Computed values

With DD-PBE0 on HSE06 geometries, we obtain for the Si-Si pair (Si_Hf–Si_Hf) in ordered Hf0.5Zr0.5O2 in No. 7 (polar orthorhombic phase, Hf and Zr in alternate (001) planes, charge -1, spin 1/2, about C1 symmetry, nucleus: Si with 5 O at 1.71 to 1.83 Å, part of the defect, 6.45 Å from the atom with the most spin) (remark: this charge is never the stable one; the isotropic part lacks core polarization) a ²⁹Si isotropic hyperfine coupling constant of -0.01 MHz and an anisotropic HF interaction constant b for ²⁹Si (defined by A∥ = a + 2b) of -0.12 MHz.

Calculations on the O-Si pair (O_N–Si_N) in beta-silicon nitride (charge -1, spin 1/2, on the N site with 3 Si at a mean 1.74 Å and the N site with 3 Si at a mean 1.74 Å, about C1 symmetry, nucleus: Si with 3 N at 1.74 to 1.78 Å and 1 Si at 2.19 Å, 4.72 Å from the atom with the most spin) with hybrid DFT (HSE06) (remark: the isotropic part lacks core polarization) yield a ²⁹Si isotropic hyperfine coupling constant of -244 MHz and an anisotropic HF interaction constant b for ²⁹Si (defined by A∥ = a + 2b) of -15.8 MHz.

Calculations on Si-site As next to Si-site vanadium in 4H-silicon carbide (4H polytype, charge 0, spin 1, on the hexagonal site of Si and the quasi-cubic site of Si, about Cs symmetry, nucleus: Si with 4 C at 1.84 to 1.90 Å, 3.1 Å from the atom with the most spin, mean of 2 alike) with hybrid DFT (HSE06) (remark: the isotropic part lacks core polarization) yield a ²⁹Si isotropic hyperfine coupling constant of -13.5 MHz and an anisotropic HF interaction constant b for ²⁹Si (defined by A∥ = a + 2b) of -0.94 MHz.

With r2SCAN on HSE06 geometries, we obtain for the Au-Fe pair (Au_Si–Fe_i) in diamond cubic silicon (charge +1, spin 1, about Cs symmetry, nucleus: Si with 4 Si at 2.35 to 2.41 Å and 1 Fe at 2.66 Å, 2.66 Å from the atom with the most spin) (remark: may be spin-contaminated; the isotropic part lacks core polarization) a ²⁹Si isotropic hyperfine coupling constant of -7.14 MHz and an anisotropic HF interaction constant b for ²⁹Si (defined by A∥ = a + 2b) of -1.77 MHz.

Calculations on the Ti-vacancy pair (Ti_Hf–V_Si) in hafnon (hafnium silicate) (charge -3, spin 1/2, about Cs symmetry, nucleus: Si with 4 O at 1.62 to 1.63 Å, 3.72 Å from the atom with the most spin) with hybrid DFT (HSE06) (remark: the isotropic part lacks core polarization) yield a ²⁹Si isotropic hyperfine coupling constant of -26.8 MHz and an anisotropic HF interaction constant b for ²⁹Si (defined by A∥ = a + 2b) of -2.92 MHz.

With PBEsol on HSE06 geometries, we obtain for P on Si's site next to interstitial H in ZrSiO4 in I41/amd (charge -1, spin 1/2, about C1 symmetry, nucleus: Si with 4 O at 1.62 to 1.63 Å, 3.01 Å from the atom with the most spin) (remark: this charge is never the stable one; the isotropic part lacks core polarization) a ²⁹Si isotropic hyperfine coupling constant of -0.87 MHz and an anisotropic HF interaction constant b for ²⁹Si (defined by A∥ = a + 2b) of -0.20 MHz.

Calculations on B on Si's site next to C on N's site in Si2N2O in Cmc21 (charge -1, spin 1/2, about C1 symmetry, nucleus: Si with 1 O at 1.64 Å, 2 N at 1.73 to 1.74 Å and 1 C at 1.81 Å, 1.81 Å from the atom with the most spin) with hybrid DFT (HSE06) (remark: the isotropic part lacks core polarization) yield a ²⁹Si isotropic hyperfine coupling constant of 40.0 MHz and an anisotropic HF interaction constant b for ²⁹Si (defined by A∥ = a + 2b) of -2.03 MHz.

With PBEsol on HSE06 geometries, we obtain for Hf on Si's site next to S on O's site in alpha-quartz SiO2 in P3221 (charge -1, spin 1/2, about C1 symmetry, nucleus: Si with 3 O at 1.64 to 1.66 Å and 1 S at 2.06 Å, 3.03 Å from the atom with the most spin) (remark: this charge is never the stable one; the isotropic part lacks core polarization) a ²⁹Si isotropic hyperfine coupling constant of -56.1 MHz and an anisotropic HF interaction constant b for ²⁹Si (defined by A∥ = a + 2b) of -12.4 MHz.